DFT results

At the rVV10 level, HfPt2S6 (R-3) shows a bulk modulus of 41 GPa. According to GGA-PBEsol, Hg2SSe (I-42d) has a bulk modulus of 56 GPa. According to GGA-PBEsol, TaRuAl (P-62m) has a bulk modulus of 216 GPa. According to PET-OMat-S (machine-learned potential), ordered Ba0.25Sr0.5Ca0.25Se0.25S0.75 (Pm) has a bulk modulus of 46 GPa.